First-principles data

* orthorhombic CsPu₃F₉ (#38): r2SCAN calculated VBM–CBM gap 0.6 eV
* monoclinic Cs₆AuCl₅ (#12): r²SCAN+rVV10 avg. Bader vol. (Cs) 39.9 Å³, avg. Bader vol. (Au) 49.4 Å³, avg. Bader vol. (Cl) 39.8 Å³
* Co(PF6)2 (P-1): r²SCAN+U+rVV10 elastic stiffness constant C45 6.3 GPa, elastic stiffness constant C46 0.2 GPa, elastic stiffness constant C56 -3.2 GPa
* hexagonal TiPt₃ (#194): r2SCAN Ti–Pt nearest-neighbor distance 2.76 Å
* monoclinic Ag₅ZnGa₆ (#12): r2SCAN optical absorption per unit volume of a small spherical particle in water between 400 and 700 nm 7.0 μm²/μm³, optical absorption per unit volume of a small spherical particle in water between 700 and 1350 nm 2.2 μm²/μm³
* monoclinic BiCu₂Te₃ (#9): r²SCAN+rVV10 n(Bi 6s) per atom summed over filled states 1.9, centre of gravity of the occupied Bi 6s states with respect to the Fermi energy -11.15 eV, n(Bi 6p) per atom summed over filled states 2.7, n(Cu 3d) per atom summed over filled states 9.8, centre of gravity of the occupied Cu 3d states with respect to the Fermi energy -2.61 eV, n(Te 5s) per atom summed over filled states 1.8
* tetragonal HfAl₂Ge (#139): r2SCAN avg. Bader vol. (Hf) 15.6 Å³, avg. Bader vol. (Al) 15.4 Å³, avg. Bader vol. (Ge) 21.2 Å³
* monoclinic FrFe₂Br₈ (#12): r²SCAN+U+rVV10 Fe spin moment magnitude (with SOC) 3.82 μ_B
* monoclinic Mo₃Al₂Si₄ (#5): r2SCAN interband ε_2 averaged over 800–2500 nm 11
* triclinic RaCrP₂O₇ (#2): r²SCAN+U spacing between the uppermost valence band and the next one of like spin 0.01 eV
* monoclinic Cu₃Zn(P₂O₇)₂ (#14): r2SCAN Pugh ratio (K/G) 1.35, longitudinal wave speed c_L 5.31 km/s, speed of sound (transverse waves) 3.24 km/s, average elastic wave velocity v_m 3.58 km/s, Debye temperature T_D 477 K, minimum lattice thermal conductivity 1.3 W m⁻¹ K⁻¹
* monoclinic Y₈CoGa₂ (#12): r2SCAN (remark: metallic, and in good metals electrons carry most of the heat) Pugh ratio (K/G) 2.18, longitudinal wave speed c_L 3.99 km/s, speed of sound (transverse waves) 2.13 km/s, average elastic wave velocity v_m 2.38 km/s, Debye temperature T_D 237 K, minimum lattice thermal conductivity 0.51 W m⁻¹ K⁻¹
* monoclinic Y₃Pd₂Ge₄ (#12): r2SCAN principal EFG component V_zz at the Pd site 9.57 ×10²¹ V/m², palladium electric field gradient (EFG) asymmetry parameter 0.20, Pd NQCC (absolute value) 153 MHz, maximum palladium nuclear quadrupole resonance (NQR) frequency 45.5 MHz
* hexagonal Ni₆CuSb (#187): r2SCAN elastic stiffness constant C11 292 GPa, elastic stiffness constant C12 156 GPa, elastic stiffness constant C13 120 GPa, elastic stiffness constant C33 340 GPa, elastic stiffness constant C44 62.8 GPa
* tetragonal Y₂Ir₃ZnGe₄ (#115): r2SCAN unscreened intraband plasma energy 4.27 eV, minimum unscreened plasma energy over polarizations 2.55 eV, lowest-energy plasmon 17.68 eV, plasmonic figure of merit −ε′/ε″ at 633 nm 0.41, α_s (opaque sample) 42 %, visible light transmittance of a 10 nm film 39 %
* tetragonal CoPd₆Zn (#123): r2SCAN elastic stiffness constant C11 207 GPa, elastic stiffness constant C12 166 GPa, elastic stiffness constant C13 151 GPa, elastic stiffness constant C33 207 GPa, elastic stiffness constant C44 72.3 GPa, elastic stiffness constant C66 84.3 GPa